First-principles data

Calculations on Cl at a Ni site of the [-111] Σ7 (321) symmetric tilt grain boundary in NiAl with the CsCl structure (substituting for Ni 1.6 Å from the boundary plane, one solute atom per 0.92 nm²) with r²SCAN (remark: not checked against measurements; the solute relaxes over 1 Å off that site) yield an E_seg relative to a substitutional site in bulk NiAl (negative if bound) of -1.20 eV.